Simulation summary

Task: estimate the PBEsol result for Zr3Al2 [P42/mnm].
Answer: density 5.46 g/cc, energy above the convex hull of competing phases 52 meV atom⁻¹ and DOS(EF) 1.04 per eV per atom
When Zr3Al2 (P42/mnm) is measured, the density is 5.34 g/cm³ (X-ray density).

Task: estimate the r²SCAN result for BeGeN₂ [Pmc2₁].
Answer: density 4.96 g/cc, energy above the convex hull of competing phases -164 meV atom⁻¹ and cohesive energy Ec 5.08 eV per atom

Task: estimate the r²SCAN result for ordered K₀.₅Na₀.₅PbMgInSe₄ [C2/m].
Answer: density 5.74 g/cc and cohesive energy Ec 3.24 eV per atom

Q: What does r²SCAN give for LiGe [Imma]?
A: The density is 3.89 g/cc, the cohesive energy Ec is 2.94 eV per atom and the DOS(EF) is 0.189 per eV per atom.
Experiment gives LiGe (I41/a) a density of 3.75 g/cm³.

Task: estimate the r²SCAN+rVV10 result for LiTiIrSn [F4̄3m].
Answer: density 9.92 g/cc, energy above the convex hull of competing phases -87 meV atom⁻¹ and cohesive energy Ec 5.16 eV per atom

Task: estimate the r²SCAN result for Pt₂AlO₂ [P3̄m1].
Answer: density 12.93 g/cc, energy above the convex hull of competing phases 174 meV atom⁻¹ and DOS(EF) 0.54 per eV per atom

Task: estimate the r²SCAN+rVV10 result for Cs₃In₂BiAs₂ [Cmce].
Answer: density 5.33 g/cc, energy above the convex hull of competing phases 25 meV atom⁻¹ and cohesive energy Ec 2.59 eV per atom

Task: estimate the r²SCAN result for La₂ZnGaSiAsO₂ [R3m].
Answer: density 5.82 g/cc, energy above the convex hull of competing phases 103 meV atom⁻¹ and cohesive energy Ec 5.06 eV per atom

Task: estimate the optB86b-vdW result for orthorhombic germanium monoselenide.
Answer: density 5.32 g/cc and energy above the convex hull of competing phases 16 meV atom⁻¹
Experiment gives it a density of 5.6 g/cm³.

Q: What does r²SCAN give for LaY₃NiTe₄ [R3m]?
A: The density is 6.47 g/cc, the energy above the convex hull of competing phases is 154 meV atom⁻¹, the cohesive energy Ec is 4.67 eV per atom and the DOS(EF) is 0.58 per eV per atom.

Task: estimate the r²SCAN result for rhombohedral perovskite potassium niobium oxide.
Answer: density 4.60 g/cc, energy above the convex hull of competing phases -65 meV atom⁻¹ and cohesive energy Ec 5.92 eV per atom
In experiments on KNbO3 (orthorhombic, Amm2), the density is 4.617 g/cm³.

Task: estimate the PBEsol result for ScNiZnSn [F4̄3m].
Answer: density 7.47 g/cc, energy above the convex hull of competing phases 144 meV atom⁻¹ and DOS(EF) 0.37 per eV per atom

Q: What does r²SCAN+D4 give for Pt₂Te [Cmcm]?
A: The density is 13.73 g/cc, the energy above the convex hull of competing phases is 82 meV atom⁻¹ and the DOS(EF) is 0.65 per eV per atom.

Q: What does r²SCAN give for MgZrAlB₆ [Pbam]?
A: The density is 4.08 g/cc, the cohesive energy Ec is 5.79 eV per atom and the DOS(EF) is 0.156 per eV per atom.

Task: estimate the r²SCAN result for full-Heusler Fe₂HfSi.
Answer: density 10.54 g/cc, energy above the convex hull of competing phases 189 meV atom⁻¹ and cohesive energy Ec 5.41 eV per atom

Q: What does r²SCAN+rVV10 give for ordered In₀.₅Al₀.₅Sb [I4̄2d]?
A: The density is 5.05 g/cc, the energy above the convex hull of competing phases is -2 meV atom⁻¹ and the cohesive energy Ec is 3.22 eV per atom.

Q: What does r²SCAN give for tetragonal perovskite TiSnO₃ [P4mm]?
A: The density is 5.37 g/cc, the energy above the convex hull of competing phases is 94 meV atom⁻¹ and the cohesive energy Ec is 5.76 eV per atom.

Q: What does r²SCAN+rVV10 give for Zr(SeO₃)₂ (zirconium selenite) [P2₁]?
A: The density is 4.25 g/cc and the cohesive energy Ec is 4.97 eV per atom.
In the lab, Zr(SeO3)2 (phase not stated) shows a density of 4.3 g/cm³.

Task: estimate the r²SCAN result for Hf₆Ni₅Sb₈ [I4̄].
Answer: density 10.64 g/cc, energy above the convex hull of competing phases 73 meV atom⁻¹ and cohesive energy Ec 4.87 eV per atom

Task: estimate the r²SCAN result for Gd₂BiO₂ [I4/mmm].
Answer: density 8.85 g/cc, energy above the convex hull of competing phases -93 meV atom⁻¹, cohesive energy Ec 6.07 eV per atom and DOS(EF) 0.13 per eV per atom

Q: What does r²SCAN give for Li₇Si₂ [P3̄m1]?
A: The density is 1.31 g/cc, the energy above the convex hull of competing phases is 19 meV atom⁻¹, the cohesive energy Ec is 2.50 eV per atom and the DOS(EF) is 0.24 per eV per atom.
As measured, Li7Si2 (Pbam) has a density of 1.292 g/cm³.

Q: What does r²SCAN give for Nb₃MoN₄ [P6̄m2]?
A: The density is 8.39 g/cc, the energy above the convex hull of competing phases is 25 meV atom⁻¹, the cohesive energy Ec is 6.63 eV per atom and the DOS(EF) is 0.36 per eV per atom.

Q: What does r²SCAN give for RePt3 [R-3m]?
A: The density is 21.26 g/cc, the cohesive energy Ec is 6.23 eV per atom and the DOS(EF) is 1.041 per eV per atom.

Q: What does r²SCAN give for CsCuS₂ [Cmcm]?
A: The density is 3.19 g/cc and the cohesive energy Ec is 3.34 eV per atom.

Q: What does r²SCAN+rVV10 give for Na₄CdP₂ [R3̄m]?
A: The density is 2.44 g/cc, the energy above the convex hull of competing phases is 19 meV atom⁻¹ and the cohesive energy Ec is 2.29 eV per atom.

Task: estimate the r²SCAN result for Zn3BeTe4 [P-43m].
Answer: density 5.50 g/cc, energy above the convex hull of competing phases 12 meV atom⁻¹ and cohesive energy Ec 2.69 eV per atom

Q: What does r²SCAN+rVV10 give for stibiotantalite (TaSbO₄)?
A: The density is 7.63 g/cc, the energy above the convex hull of competing phases is -40 meV atom⁻¹ and the cohesive energy Ec is 6.23 eV per atom.
Experiment gives it a density of 7.53 g/cm³ (stibiotantalite, calculated from X-ray cell).

Q: What does r²SCAN give for Li₄Cu₃ [P6/mmm]?
A: The density is 3.66 g/cc, the energy above the convex hull of competing phases is 15 meV atom⁻¹, the cohesive energy Ec is 2.58 eV per atom and the DOS(EF) is 0.32 per eV per atom.

Q: What does rev-vdW-DF2 give for CuAs₂Te₂ [R3̄m]?
A: The density is 6.92 g/cc, the energy above the convex hull of competing phases is 42 meV atom⁻¹ and the DOS(EF) is 0.52 per eV per atom.

Task: estimate the rev-vdW-DF2 result for MgHf₂N₂S₂ [R3̄m].
Answer: density 7.44 g/cc and energy above the convex hull of competing phases 10 meV atom⁻¹

Q: What does r²SCAN give for Na₄Li₇MgSn₄ [P4̄3m]?
A: The density is 3.20 g/cc, the energy above the convex hull of competing phases is 14 meV atom⁻¹, the cohesive energy Ec is 2.23 eV per atom and the DOS(EF) is 0.38 per eV per atom.

Task: estimate the r²SCAN result for Dy₄VMn₃B₁₆ [Pm].
Answer: density 7.42 g/cc, energy above the convex hull of competing phases -6 meV atom⁻¹ and DOS(EF) 0.19 per eV per atom